We ran PBEsol on r2SCAN geometries on Zr at an W site in a-Ni₅₅W₄₅ (mean value over the sites sampled) (remark: not checked against measurements; a learned potential made the glass; only 1 site gave a value; sites were chosen for an easy hop of the host's atom) and found that its E_b(solute–V_W), neighbouring pair, positive for attraction is 0.35 eV. When Ge at an W site in a-W₂N (mean value over the sites sampled) is calculated with DFT-r2SCAN (remark: not checked against measurements; a learned potential made the glass; sites were chosen for an easy hop of the host's atom), the E_b(solute–V_W), neighbouring pair, positive for attraction is 0.05 eV. We ran PBEsol on r2SCAN geometries on In on W's site in amorphous Ru46W28N26 (mean over sites) (remark: not checked against measurements; a learned potential made the glass; only 1 site gave a value; sites were chosen for an easy hop of the host's atom) and found that its E_b(solute–V_W), neighbouring pair, positive for attraction is -0.65 eV and its difference in vacancy-mediated diffusion activation energy from W self-diffusion, taken as barrier difference less vacancy binding energy is 0.49 eV. We ran RPBE on r2SCAN geometries on Sb at an W site in a-W₅₀Si₂₀N₃₀ (mean value over the sites sampled) (remark: not checked against measurements; a learned potential made the glass; some hops differ from the host atom's; only 1 site gave a value; sites were chosen for an easy hop of the host's atom) and found that its E_b(solute–V_W), neighbouring pair, positive for attraction is 0.60 eV and its difference in vacancy-mediated diffusion activation energy from W self-diffusion, taken as barrier difference less vacancy binding energy is -1.62 eV. When In at an W site in a-W₄N (mean value over the sites sampled) is calculated with RPBE on r2SCAN geometries (remark: not checked against measurements; a learned potential made the glass; only 2 sites gave a value; sites were chosen for an easy hop of the host's atom), the E_b(solute–V_W), neighbouring pair, positive for attraction is 0.88 eV. We ran RPBE on r2SCAN geometries on Y on W's site in amorphous W64B20N16 (mean over sites) (remark: not checked against measurements; a learned potential made the glass; only 2 sites gave a value; sites were chosen for an easy hop of the host's atom) and found that its E_b(solute–V_W), neighbouring pair, positive for attraction is 0.93 eV. When Ti at an W site in a-Ta₄₀W₃₅Si₂₅ (mean value over the sites sampled) is calculated with DFT-r2SCAN (remark: not checked against measurements; a learned potential made the glass; only 1 site gave a value; sites were chosen for an easy hop of the host's atom), the E_b(solute–V_W), neighbouring pair, positive for attraction is -0.14 eV, the E_m into a neighbouring V_W is 2.08 eV and the difference in vacancy-mediated diffusion activation energy from W self-diffusion, taken as barrier difference less vacancy binding energy is -0.55 eV. We ran RPBE on r2SCAN geometries on Nb at an W site in a-Ru₄₆W₂₈N₂₆ (mean value over the sites sampled) (remark: not checked against measurements; a learned potential made the glass; only 2 sites gave a value; sites were chosen for an easy hop of the host's atom) and found that its E_b(solute–V_W), neighbouring pair, positive for attraction is -0.16 eV, its E_m into a neighbouring V_W is 0.95 eV and its difference in vacancy-mediated diffusion activation energy from W self-diffusion, taken as barrier difference less vacancy binding energy is -0.20 eV. When Si at an W site in a-W₃₆Si₁₄N₅₀ (mean value over the sites sampled) is calculated with RPBE on r2SCAN geometries (remark: not checked against measurements; a learned potential made the glass; sites were chosen for an easy hop of the host's atom), the E_b(solute–V_W), neighbouring pair, positive for attraction is 0.23 eV. We ran DFT-r2SCAN on Ru on W's site in amorphous W39Si23N38 (mean over sites) (remark: not checked against measurements; a learned potential made the glass; some hops differ from the host atom's; sites were chosen for an easy hop of the host's atom) and found that its E_b(solute–V_W), neighbouring pair, positive for attraction is 0.10 eV. We ran DFT-r2SCAN on Zn at an W site in a-W₃₉Si₂₃N₃₈ (mean value over the sites sampled) (remark: not checked against measurements; a learned potential made the glass; some hops don't start from their lowest state; only 1 site gave a value; sites were chosen for an easy hop of the host's atom) and found that its E_b(solute–V_W), neighbouring pair, positive for attraction is 1.13 eV and its difference in vacancy-mediated diffusion activation energy from W self-diffusion, taken as barrier difference less vacancy binding energy is -1.93 eV.